Computed values

TiAl (110)/KLuS2 (0001) by r2SCAN+rVV10 with HSE06 band edges (remark: this method failed a lab check: a barrier's change between two metals on one substrate) → n-type SBH 3.05 eV, p-type SBH 0.236 eV
δ-NbN (100)/BaO (100) by r2SCAN+rVV10 with HSE06 band edges (remark: this method failed a lab check: a barrier's change between two metals on one substrate) → n-type SBH -0.000933 eV, p-type SBH 3.23 eV
Sc3InN (111)/Ca2Pt3O8 (0001) by r2SCAN+rVV10 with HSE06 band edges (remark: this method failed a lab check: a barrier's change between two metals on one substrate) → n-type SBH 0.960 eV, p-type SBH 2.00 eV
NdSe (100)/BaZrO3 (100) by r2SCAN+rVV10 with HSE06 band edges (remark: this method failed a lab check: a barrier's change between two metals on one substrate; 4f levels left out) → n-type SBH 0.101 eV, p-type SBH 4.58 eV
Au (111)/Zr3GeO8 (001), lattice match 2 by r2SCAN+rVV10 with HSE06 band edges (remark: this method failed a lab check: a barrier's change between two metals on one substrate) → n-type SBH 1.72 eV, p-type SBH 3.99 eV
Pm-3n Nb3Te(110) on Fd-3m Ca2Ta2O7(110) by r2SCAN+rVV10 with HSE06 band edges (remark: this method failed a lab check: a barrier's change between two metals on one substrate) → n-type SBH 1.15 eV, p-type SBH 2.56 eV
PtSe2 (0001)/CuGaS2 (101) by r2SCAN+rVV10 with HSE06 band edges (remark: this method failed a lab check: a barrier's change between two metals on one substrate) → n-type SBH 1.38 eV, p-type SBH 0.807 eV
WC on InAlAs2(001) by r2SCAN with HSE06 band edges (remark: this method failed a lab check: a barrier's change between two contacts on one III–V crystal; this method failed a lab check: a barrier's change between two nitrides or other such compounds on Si or Ge) → n-type SBH 0.423 eV, p-type SBH 0.937 eV
Li(110) on BaO-ended BaZrO3(001) (cubic perovskite structure) by r2SCAN+rVV10 with HSE06 band edges → n-type SBH 0.700 eV
Au (110)/BaCu2S2 (101) by r2SCAN+rVV10 with HSE06 band edges (remark: this method failed a lab check: a barrier's change between two metals on one substrate) → n-type SBH 1.39 eV, p-type SBH 0.638 eV
Cu (111) deposited on ZrO2 (210) (polar orthorhombic hafnia type) by r2SCAN+rVV10 with HSE06 band edges → n-type SBH 2.06 eV [experimental value: Cu on ZrO2: Schottky barrier for electrons 3.25 eV (ALD film on (100) Si, internal photoemission)]
Fm-3m Ni(111) on P3121 AlPO4(0001) by r2SCAN+rVV10 with HSE06 band edges (remark: this method failed a lab check: a barrier's change between two metals on one substrate) → n-type SBH 3.02 eV, p-type SBH 4.82 eV
Pm-3n Nb3Pt(100) on P42/nmc HfO2(001) by r2SCAN+rVV10 with HSE06 band edges (remark: this method failed a lab check: a barrier's change between two metals on one substrate) → n-type SBH 1.68 eV, p-type SBH 4.63 eV
In/AlP (001) by r2SCAN with HSE06 band edges (remark: this method failed a lab check: a barrier's change between two contacts on one III–V crystal; this method failed a lab check: a barrier's change between two nitrides or other such compounds on Si or Ge) → n-type SBH 0.990 eV, p-type SBH 1.27 eV
Im-3m Ta(100) on Pm-3m Ca3PN(100), fit 2 by r2SCAN+rVV10 with HSE06 band edges (remark: this method failed a lab check: a barrier's change between two metals on one substrate) → n-type SBH 1.01 eV, p-type SBH 0.612 eV
P63/mmc Ru(0001) on P-3m1 CaZn2P2(0001) by r2SCAN+rVV10 with HSE06 band edges (remark: this method failed a lab check: a barrier's change between two metals on one substrate) → n-type SBH 0.493 eV, p-type SBH 1.00 eV